DFT results

1. Pt6Ge3Si (C2/m): GGA-PBEsol near-Fermi-level density of states (DOS, window half-width ≈ 0.4 eV) 0.355 states/eV per atom
2. tetragonal Bi₂SnZn (I4̄2d), Sc replacing Sn (ScSn), substituted fraction x = 1/8: DFT-LDA near-Fermi-level density of states (DOS, window half-width ≈ 0.4 eV) 0.243 states/eV per atom
3. Pd4NiCu3 (P4/mmm), Co substituting for Cu (site 2 of 3), 1 in 12: GGA-PBEsol near-Fermi-level density of states (DOS, window half-width ≈ 0.4 eV) 1.007 states/eV per atom, spin polarisation near the Fermi level -41.08 %, total spin moment per cell 8.231 Bohr magnetons, largest local magnetic moment (spin contribution) 2.178 Bohr magnetons
4. TiWRu3Co3 (P-4m2), neutral Co vacancy (next to 2 Co, 6 Ru, 2 Ti and 2 W), 32-atom cell: r2SCAN meta-GGA near-Fermi-level density of states (DOS, window half-width ≈ 0.4 eV) 1.030 states/eV per atom
5. cubic Cr₄MoNb (F4̄3m), neutral Mo antisite on the Cr site (MoCr), 24-atom simulation cell: HSE06 hybrid DFT near-Fermi-level density of states (DOS, window half-width ≈ 0.4 eV) 0.833 states/eV per atom
6. TiAl2 (C2/m): HSE03 near-Fermi-level density of states (DOS, window half-width ≈ 0.4 eV) 0.364 states/eV per atom
7. rhombohedral AlCu₂GaSc₄ (R3̄m), Pb replacing Al (PbAl), substituted fraction x = 1/4: r2SCAN+SOC near-Fermi-level density of states (DOS, window half-width ≈ 0.4 eV) 0.619 states/eV per atom
8. YRu2Ga2B (P4/mmm): HSE06 hybrid DFT near-Fermi-level density of states (DOS, window half-width ≈ 0.4 eV) 0.260 states/eV per atom
9. tetragonal NiP₂Zr (P4/nmm), Sb replacing P (SbP) (8-fold site), substituted fraction x = 1/16: GGA-PBEsol near-Fermi-level density of states (DOS, window half-width ≈ 0.4 eV) 0.491 states/eV per atom
10. tetragonal Ni₂Si₂Zr (I4/mmm): AM05 near-Fermi-level density of states (DOS, window half-width ≈ 0.4 eV) 0.608 states/eV per atom
11. tetragonal OScTi (P4/nmm), Sn replacing Ti (SnTi), substituted fraction x = 1/8: PBEsol+U near-Fermi-level density of states (DOS, window half-width ≈ 0.4 eV) 0.651 states/eV per atom
12. cubic Laves phase Cr₂Nb, Ga replacing Cr (GaCr), substituted fraction x = 1/16: r2SCAN meta-GGA near-Fermi-level density of states (DOS, window half-width ≈ 0.4 eV) 0.883 states/eV per atom